DFT results

Within r2SCAN+rVV10, K2Li2CeSe4 [C2/m] is found to have a bulk modulus B0 of 31 GPa.
Within r2SCAN+rVV10, Bi3Sb [R3m] is found to have a mean Bader effective charge QB of Bi of 0.06 e and a mean Bader effective charge QB of Sb of -0.19 e.
Sr4PdZn [C2/c] was studied in r²SCAN, where its μ_Zn equals 0.15 μB.
CuGeSe3 [C2/m] was studied in r2SCAN+rVV10, where its C46 equals 7.1 GPa.
La4Pt3Te [P63/mmc] was studied in r²SCAN, where its reflectance at 450 nm equals 29 %, its reflectance at 550 nm equals 31 %, its reflectance at 633 nm equals 65 % and its reflectance at 650 nm equals 65 %.
Within r2SCAN+rVV10, Cs2K2ZnBi2 [R-3m] is found to have a cell volume per atom of 48.0 Å^3/atom.
Within HSE06, C8H12Cl4N4S2Zn [P-1] is found to have a computed direct band gap of 4.29 eV and a computed electronic band gap Eg with SOC included of 4.09 eV.
Within r²SCAN, BaRhZnGa [R3m] is found to have a CIELAB lightness L* of 78, an a* of 0.00, a CIELAB b* (+ yellow, − blue) of 2 and a colour coordinate C* (CIELAB) of 2.